Calculated properties

According to DFT-r2SCAN, oxygen on the nitrogen site (O_N) in layered hexagonal aluminium nitride (1 of 24 replaced) (remark: doubtful) has a total magnetic moment per cell of 0.259 μB and a largest on-site spin moment of 0.008 μB. At the DFT-PBE level, Fe substituting for Sn in CaSnSiO5 [C2/c] (1 in 4) shows an a of 6.727 Å, a b-axis lattice constant of 8.975 Å, a c-axis lattice parameter of 7.189 Å, an average nearest-neighbor distance at the 6-coordinate dopant site of 1.983 Å and a per-atom volume change ΔV/V0 of -2.475 %. According to PET-MAD-S 1.6 (machine-learned potential), a (010)-oriented Al3Cu surface [No. 12] (slab thickness = 5.6 Å) has an E_surf of 1.2 J/m^2. At the DFT-PBE level, a (11-20)-oriented ordered Al0.5Ga0.5N surface [No. 156] (slab thickness = 4.8 Å) shows a valence band maximum below the vacuum level of 5.4 eV. At the DFT-PBE level, rhenium on the tungsten site (Re_W) (site 1 of 2) in VMoW2S8 [No. 25] (1 of 4 replaced) shows an electronic density of states near the Fermi level (within about 0.4 eV) of 0.223 states/eV per atom. According to SCAN, a (110)-oriented Al3Sb2P surface [No. 36] (slab thickness = 12.5 Å) has an electron affinity (EA) of 3.9 eV. According to DFT-r2SCAN, a (001)-oriented PdCoSi2 surface [No. 4] (slab thickness = 9.2 Å) has a WF of 4.8 eV. According to PBE+U, nitrogen on the oxygen site (N_O) in titanium(IV) oxide (TiO2) [No. 227] (1 of 16 replaced) has a total magnetic moment per cell of 1 μB and a largest on-site spin moment of 0.826 μB. At the PET-OMat-S (machine-learned potential) level, a (010)-oriented Sn2Si3CGe4 surface [No. 8] (slab thickness = 3.9 Å) shows an E_surf of 0.6 J/m^2. At the PBE0 level, bismuth on the selenium site (Bi_Se) (next to 4 Zn) in Zn2CdSe3 [No. 156] (1 of 12 replaced) shows a calculated widest DOS gap near the Fermi level EF of 0.812 eV and a calculated energy separation between the highest filled and lowest empty states of 0.000 eV. At the PBE+D4 level, an ultrathin sheet of BiSbS2I2 [No. 31] (2 layers thick) shows a valence band maximum below the vacuum level of 5.5 eV. At the DFT-r2SCAN level, a sheet of WMoS3Se [Cm] (2 layers) (remark: doubtful) shows an electron affinity (EA) of 3.7 eV.